compound, space group, system, method, result
LaAuGa₆, P4/mmm, "(100) biaxial strain, ε = -2%", r²SCAN, electronic density of states near the Fermi level (within about 0.2 eV) 0.236 states/eV per atom; avg. in-plane stress (+ = tension) -2.945 GPa
InGa₂, R3̄m, -, LDA, electronic density of states near the Fermi level (within about 0.2 eV) 0.386 states/eV per atom; ⟨v_F⟩ 11.03 10⁵ m/s